{"compound": "am-InGaZnO4 with a surface OH concentration of 6.9 per nm²", "system": "N atom (in C4H13N2OSn; bonded to 2 C and Sn, and to Ga of the surface) of the adsorbed product of the step O-Sn(NMe2)3* + H2O → O-Sn(NMe2)2(OH)* + HNMe2 (earlier: Sn(NMe2)4 binds at O-H and loses NMe2 as HNMe2), coverage 0.86 per nm²", "method": "HSE06 ΔSCF on r2SCAN+rVV10 geometries", "remark": "its lab check passed, but had no case like this; one small patch, and a learned potential made the glass; the surface is metastable, as it has a lower form; the product may have lower forms", "binding energy E_b of the nitrogen 1s level with respect to the vacuum level of the surface without adsorbates (calibrated to one measured line) [eV]": 403.40}
{"compound": "β-Si3N4 (0001) surface without adsorbates", "system": "N atom (bonded to N, and to N and Si of the surface) of intact adsorbed N2O, coverage 0.67 per nm²", "method": "HSE06 ΔSCF on r2SCAN+rVV10 geometries", "remark": "its lab check passed, but had no case like this; the surface is metastable, as it has a lower form; less sure, as electrons probably drifted into a level that the hole pulls down", "binding energy E_b of the nitrogen 1s level with respect to the vacuum level of the surface without adsorbates (calibrated to one measured line) [eV]": 407.60, "E_B(N 1s) − E_B(substrate N 1s) [eV]": 4.95}
{"compound": "NH-terminated TiN(111) (1 ML of NH on the sites of the next N layer)", "system": "surface N atom (bonded to H and 3 Ti, and to Al of the adsorbate; 0.2 Å above the adsorbate-free surface's top heavy atom) beside the adsorbed product of the step N-H* + AlMe3 → N-AlMe2* + CH4, coverage 1.08 per nm²", "method": "r2SCAN ΔSCF on r2SCAN+rVV10 geometries", "remark": "its lab check passed, but had no case like this; an idealized termination; the product may have lower forms", "N 1s core-level binding energy relative to E_F (calibrated against one experimental peak) [eV]": 397.15, "E_B(N 1s) − E_B(substrate N 1s) [eV]": -0.07, "N 1s initial-state shift vs. the substrate line [eV]": -0.72, "ΔBE_final(N 1s) vs. substrate peak [eV]": 0.65}